Calculated properties

Q: What does LDA give for the (11-20) surface of YAgSe2 [P3m1] (6.2 Å film)?
A: The surface energy γ is 0.70 J/m2.

Q: What does PET-OMat-S (machine-learned potential) give for a (11-20)-oriented CoNiGe2Si2 surface [R-3m] (3.9-Å-thick slab)?
A: The surface energy γ is 1.16 J/m2.

Q: What does LDA give for a (10-10)-oriented NiFe surface [R-3m] (5.7-Å-thick slab) (remark: doubtful: it includes the strain energy of another functional's geometry)?
A: The surface energy γ is 3.00 J/m2.

Task: estimate the rev-vdW-DF2 result for a (010)-oriented FeNiB2 surface [P21/m] (9.1-Å-thick slab) (remark: doubtful: it includes the strain energy of another functional's geometry).
Answer: surface energy γ 3.27 J/m2

Task: estimate the GGA-PBE result for the (11-20) surface of TiAs [P63/mmc] (9.1 Å film).
Answer: surface energy γ 1.37 J/m2

Q: What does GGA-PBEsol give for a (100)-oriented TaZrCu surface [I4mm] (4.3-Å-thick slab)?
A: The surface energy γ is 2.30 J/m2.

Q: What does LDA give for a (11-20)-oriented YAlO3 surface [R-3c] (5.3-Å-thick slab) (remark: doubtful: it includes the strain energy of another functional's geometry)?
A: The surface energy γ is 1.67 J/m2.

Task: estimate the GGA-PBEsol result for a (110)-oriented LaBi2 surface [Cmce] (6.9-Å-thick slab).
Answer: surface energy γ 0.69 J/m2

Q: What does PET-OMat-S (machine-learned potential) give for a (010)-oriented Sc2Nb2AuAg surface [Cm] (9.1-Å-thick slab)?
A: The surface energy γ is 1.46 J/m2.

Task: estimate the PET-OMat-S (machine-learned potential) result for a (11-20)-oriented CuPt-ordered InGaSb2 surface (6.8-Å-thick slab).
Answer: surface energy γ 0.38 J/m2

Q: What does GGA-PBEsol give for a (001)-oriented Ru2Al3 surface [I4/mmm] (21.4-Å-thick slab)?
A: The surface energy γ is 1.46 J/m2.

Q: What does GGA-PBEsol give for a (11-20)-oriented AuCuSn2 surface [P-3m1] (4.2-Å-thick slab)?
A: The surface energy γ is 0.83 J/m2.